Simulation summary

CH3CCH* dissociation to CH2CCH* + H* at the (110) surface of molybdenum was studied in optB88-vdW//rev-vdW-DF2 (remark: the same calculation in rev-vdW-DF2 missed its lab check), where its activation barrier from the adsorbed reactant equals 0.74 eV and its energy of the transition state relative to the gas-phase reactant equals -3.15 eV.
Within transition-state theory on HSE06-D3(BJ)//r2SCAN+rVV10 with a CCSD(T) cluster correction, the reaction GeH3Cl(g) → GeH3* + Cl* (dissociative adsorption) at two bonded surface atoms (bare Si and bare Si) on otherwise hydrogen-terminated Si(110) surface (1.25 nm² cell) (remark: r2SCAN+rVV10 missed its lab check on barriers) is found to have a log10 of the rate constant of crossing the barrier in s⁻¹ (from the adsorbed state, 800 °C) of 11.5 and a log10 of the rate constant of crossing the barrier in s⁻¹ (from the adsorbed state, 1000 °C) of 11.6.
a free-standing rock-salt (Fm-3m) AlN(100) slab with 6 cation layers (bare) was studied in r2SCAN+rVV10 (remark: not checked against measurements), where its spacing between cation layers 1 and 2 (counted from the surface, mean of both faces) equals 1.980 Å, its spacing between cation layers 2 and 3 (counted from the surface, mean of both faces) equals 2.022 Å and its spacing between cation layers 3 and 4 (counted from the surface, mean of both faces) equals 2.012 Å.
Within HSE06 on r2SCAN geometries, an In atom (bonded to 5 O; 2.52 Å from the defect) at an O vacancy holding one H (charge -1; as H on metal; the missing O was bonded to 1 In, 1 Ga and 2 Zn; nearest metals Ga at 1.5 Å, In at 1.9 Å, Zn at 2.2 Å, In at 3.0 Å and In at 3.6 Å) in amorphous phase of In-Ga-Zn-O with 2:1:2 cation stoichiometry (remark: such values missed their lab check, which had only other elements; a learned potential made the glass; metals trap two of the electrons, and in HSE06 such forms are almost never as stable as charge +1; the sign means little, as η is near 1) is found to have a quadrupole coupling C_Q of ¹¹⁵In of -350 MHz.
Within LC-ωPBE-D3(BJ)/SMD//B3LYP-D4, the aqueous cleavage of the B-O bond of B(OH)2-OSi(OH)3 (a cluster model of borosilicate glass) by acid hydrolysis with H3O⁺ (1 further explicit water, etchant at 1 mol/L, associative path) (remark: this method missed its lab check; in ωB97M-V/SMD it lies below a neighboring minimum, so is no barrier from that side; with so few waters the separated reactants lie too high, so the etchant seems too reactive) is found to have a Gibbs energy of the second transition state relative to the separated reactants (H transfer, 25 °C) of 66.8 kJ/mol.
P in place of one Ni atom in the top plane of the ferromagnetic Ni(100) surface was studied in rev-vdW-DF2, where its height of P above the clean surface's top atoms equals -0.12 Å, its displacement of P from the lattice site equals 0.12 Å, its distance from P to the nearest Ni equals 2.36 Å, its Bader charge of P equals -0.28 e, its change in the slab's magnetic moment equals -2.4 μB and its largest displacement of a host atom equals 0.09 Å.
Gd-substituted wurtzite Al0.83Sc0.17N (8.33% cation-site substitution) (stress-free, one quasi-random Al36Sc8Gd4N48 cell, uniform polarization reversal through the layered hexagonal structure) was studied in DFT (r2SCAN) (remark: the same calculation in r2SCAN+rVV10 missed its lab check; real films switch at far lower fields), where its intrinsic coercive field from the path's steepest slope (forward) equals 22.3 MV/cm and its intrinsic coercive field from the path's steepest slope (backward) equals 22.3 MV/cm.
Within DFT (LDA), perovskite-type SrHfO3 incorporating 1 Al on the Hf sublattice and 1 H in the interstices per 8 formula units (lowest arrangement found, stress-free, space group P1, pseudocubic axes a ≤ b ≤ c) (remark: not checked against measurements; the cell is polar, so this may be a frozen ferroelectric's response; includes local shifts around the defects) is found to have an ionic polarization from formal charges of 2.8 μC/cm².
gaseous PH(NHMe)2 (name: bis(methylamino)phosphine) was studied in binary-encounter-Bethe (BEB) theory on Hartree-Fock orbitals with an ωB97M-V threshold (remark: not checked against measurements), where its total electron-impact ionization cross section at 70 eV equals 14.1 Å², its total electron-impact ionization cross section at 100 eV equals 13.6 Å², its total electron-impact ionization cross section at 200 eV equals 10.7 Å², its total electron-impact ionization cross section at 500 eV equals 6.26 Å² and its total electron-impact ionization cross section at 1000 eV equals 3.79 Å².
Ni on In's site in bixbyite In2O3 [Ia-3] (in its lowest form at each charge) was studied in DD-r2SCAN (remark: not checked against measurements), where its relaxation volume (charge 0) equals -9.3 Å³.
Within PBEsol (partly with r2SCAN force constants) + T-matrix and Boltzmann transport, substitutional nitrogen (N_C) in cubic diamond (carbon) (neutral, 1 unpaired electron, 1e20 defects/cm³) (remark: the same calculation in r2SCAN missed its lab check; leaves out scattering by the defect's spin or reorientation; from a small supercell, whose images affect the defect strongly) is found to have a mean phonon-defect scattering rate from the force-constant change alone (4 THz) of 0.097 ns⁻¹, a mean phonon-defect scattering rate from the force-constant change alone (6 THz) of 0.54 ns⁻¹, a mean phonon-defect scattering rate from the force-constant change alone (8 THz) of 2.0 ns⁻¹, a mean phonon-defect scattering rate from the force-constant change alone (12 THz) of 17 ns⁻¹, a mean phonon-defect scattering rate from the force-constant change alone (16 THz) of 60 ns⁻¹ and a mean phonon-defect scattering rate from the force-constant change alone (24 THz) of 54 ns⁻¹.
Within RPBE//rev-vdW-DF2, CH2C(O)N* dissociation to CH2CN* + O* at the (111) surface of copper (remark: not checked against measurements) is found to have a reaction energy (each species adsorbed separately) of 0.00 eV.
Within r2SCAN+rVV10, the reaction Si-CH3 + HCl → Si-Cl + CH4 of one molecule with one Si-CH3 bond in organosilicate glass (SiCOH) with CH3/Si = 1 (Si22C22O33H66 model) (at one 1.85 Å bond picked for a low transition state, with the attacked Si bonded to 2 O and 2 C, and the leaving C to 3 H and 1 Si at angles of 111°, 111° and 113° to the bond, with the molecule beside it, before it reacts) (remark: the glass is a bond-switching model) is found to have a Bader charge of the attacked Si of 3.04 e, a Bader charge of the leaving C of -0.72 e, a Bader charge of the molecule's Cl of -0.39 e and a Bader charge of the transferred H of 0.38 e.
Within DFT (r2SCAN), a chromium dopant on a silicon site (Cr_Si) in alpha-quartz silica (net spin 3 μB at charge -1 and 4 μB at charge -2, in a metastable form at charge -2) (remark: one charge would lose its carrier to a band; such barriers missed their lab check, and real ones can be far lower) is found to have a classical capture barrier from the configuration-coordinate curves (electron capture at charge -1) of 0.37 eV.
Within r2SCAN+rVV10, an isolated slab with 6 metal-atom layers built from bulk ferroelectric Pca21 ZrO2 in the (100) orientation (polar axis c, with 1 HCl taken up on each face per 26 Å² cell) (remark: not checked against measurements) is found to have a change from the bulk in the spacing between cation layers 1 and 2 (counted from the surface, mean of both faces) of 0.7 %, a change from the bulk in the spacing between cation layers 2 and 3 (counted from the surface, mean of both faces) of 0.5 % and a change from the bulk in the spacing between cation layers 3 and 4 (counted from the surface, mean of both faces) of 0.4 %.
An O atom (bonded to 1 In, 1 Ga and 1 Zn at 1.81 to 2.05 Å) in InGaZnO4 quenched into the amorphous state at 3 K ps⁻¹ (defect-free, quenched sample 3) was studied in HSE06 on r2SCAN geometries (remark: such values missed their lab check; a learned potential made the glass), where its quadrupole coupling C_Q of ¹⁷O equals 5.82 MHz.
Within r2SCAN+rVV10, GaN, layered hexagonal, buckling suppressed by constraint, Sc dopant on 41.7% of cation sites (clamped to the wurtzite phase's (0001) plane at +1% biaxial strain, one quasi-random Ga28Sc20N48 cell) is found to have an effective coordination number of Ga of 3.3, a mean bond length of Ga of 1.911 Å, an effective coordination number of Sc of 4.3, a mean bond length of Sc of 2.073 Å, an effective coordination number of N of 3.6 and a mean bond length of N of 1.969 Å.
Within ωB97M-V//ωB97X-D3(BJ), the gas-phase dissociative ionization e⁻ + Ru(CO)3(thf) → Ru(CO)3 + THF⁺ + 2 e⁻ (thf: tetrahydrofuran) (remark: not checked against measurements) is found to have a thermochemical threshold energy at 0 K of 10.44 eV.
an O vacancy holding one H in amorphous In-Ga-Zn oxide (In:Ga:Zn = 1:1:2) (mean over 6 sites with 1 In + 1 Ga + 2 Zn around the site) was studied in hybrid DFT (HSE06) (remark: a learned potential made the glass; not checked against measurements), where its reaction energy per H of filling the vacancy from H2 gas (negative if favourable) (charge 0 when empty and +1 when filled, Fermi level at the conduction band minimum) equals -0.20 eV and its reaction energy per H of filling the vacancy from H2 gas (negative if favourable) (charge +2 when empty and +1 when filled, Fermi level at the conduction band minimum) equals -0.41 eV.
Within CCSD(T)//ωB97X-D3(BJ), gaseous SbCl2(NMe2) (name: dichloro(dimethylamido)antimony) (remark: not checked against measurements) is found to have a vertical ionization energy of 8.92 eV, an adiabatic ionization energy of 8.22 eV, an adiabatic electron affinity of 1.40 eV and an anion vertical detachment energy of 2.89 eV.
the aqueous equilibrium [Mn(NH3)2(H2O)4]²⁺ + NH3 ⇌ [Mn(NH3)3(H2O)3]²⁺ + H2O was studied in PBE0-D3(BJ)/SMD//B3LYP-D4 with no outer waters (remark: the same calculation in ωB97M-V/SMD missed its lab check; the method's mean absolute error on like measurements is 8.8 log units), where its log10 of the binding constant at 25 °C equals 2.8.
Within hybrid DFT (HSE06), O on N's site next to P on Si's site in β-Si3N4 [P63/m] (charge -1, spin 1/2, on the N site with 3 Si at a mean 1.73 Å, about C1 symmetry, nucleus: N with 2 Si at 1.73 to 1.74 Å and 1 P at 1.76 Å, 1.76 Å from the atom with the most spin) (remark: this charge is never the stable one) is found to have a net p spin on the atom (in its PAW sphere) of 0.023 electrons.
the gas-phase reaction Ag(hfac)(C2Me2) → Ag(hfac) + butyne (C2Me2: 2-butyne, butyne: 2-butyne, hfac: hexafluoroacetylacetonato) was studied in a collision-limit estimate on ωB97M(2)//PBE0-D3(BJ) (remark: not checked against measurements), where its log10 of an upper bound on the high-pressure rate constant in s⁻¹ (200 °C) equals 5.5, its log10 of an upper bound on the high-pressure rate constant in s⁻¹ (300 °C) equals 7.7 and its log10 of an upper bound on the high-pressure rate constant in s⁻¹ (400 °C) equals 9.3.
the gas-phase ion-pair formation e⁻ + SiF(OMe)2 → Si(OMe)2⁺ + F⁻ + e⁻ was studied in B2GP-PLYP-D3(BJ)//ωB97X-D3(BJ) (remark: not checked against measurements), where its thermochemical threshold energy at 0 K equals 9.61 eV.
PtCl2(CO)2 + SiH2Cl2 → Pt(SiH2Cl)Cl3(CO)2 (gas phase, oxidative addition) was studied in transition-state theory with Eckart tunneling on PW6B95-D3(BJ)//ωB97X-D3(BJ) (remark: the same calculation in ωB97M-V missed its lab check on rates; part of the path wasn't followed, so the barrier may be higher; may be far slower at low pressure), where its log10 of the rate constant in cm³ molecule⁻¹ s⁻¹ (100 °C, high-pressure limit) equals -41.1, its log10 of the rate constant in cm³ molecule⁻¹ s⁻¹ (200 °C, high-pressure limit) equals -35.6, its log10 of the rate constant in cm³ molecule⁻¹ s⁻¹ (300 °C, high-pressure limit) equals -32.0 and its log10 of the rate constant in cm³ molecule⁻¹ s⁻¹ (400 °C, high-pressure limit) equals -29.4.
gaseous GeH(NH3) (name: amminehydridogermanium) was studied in ωB97M-V//ωB97X-D3(BJ) (remark: not checked against measurements), where its adiabatic ionization energy equals 6.25 eV.
the reaction CH2CHCH2* → CH2CHCH* + H* on Rh(111) was studied in rev-vdW-DF2 (remark: not checked against measurements), where its reaction energy (each species adsorbed separately) equals 0.06 eV.
Within PBEsol on r2SCAN geometries, vacancy-assisted copper migration in molybdenum disilicide [I4/mmm] (on Si's site, paired with a vacancy of Si) (remark: not checked against measurements; may not be converged with the cell's size; a lower, disordered structure isn't counted) is found to have a solute-vacancy binding energy (positive if they attract) of -0.64 eV.
the gas-phase dissociative ionization e⁻ + Ir(EtCp) → Ir + EtCp⁺ + 2 e⁻ was studied in CCSD(T)//ωB97X-D3(BJ) (remark: not checked against measurements; some of this molecule's thresholds have a large triples correction; includes a large, rough spin-orbit shift; a ground state's spin is unsure), where its thermochemical threshold energy at 0 K equals 11.11 eV.
the reaction ScCp2Cl* → ScCp2* + Cl* on Al/Sc-terminated Al3Sc(111) was studied in rev-vdW-DF2, where its Sc-Cl distance in the transition state (breaking bond) equals 3.58 Å, its magnitude of the transition state's imaginary frequency (rigid slab) equals 30 cm-1, its net Bader charge on the adsorbate in the transition state equals -0.45 e and its zero-point correction to the forward barrier equals -0.03 eV.
Within ωB97M-V//ωB97X-D3(BJ), the dissociative attachment of a free electron to RuO2H2 (gas phase, products RuO2H⁻ and H) (remark: not checked against measurements) is found to have a thermochemical threshold energy at 0 K of -0.03 eV.
Within HISS, an undercoordinated C atom substituting for Si in the topmost layer and bonded only to three C near the boundary between SiO2 and the polar faces of 4H-SiC (model 4) (0.9 Å into the 4H-SiC from interface 1, the Si face, (0001), of 4H-SiC against SiO2, total charge +1, reaction: C-H + H on an anion → bare C + H2) (remark: one path at one site in one model; the same calculation in HSE06 missed its lab check) is found to have a reverse barrier of 1.05 eV.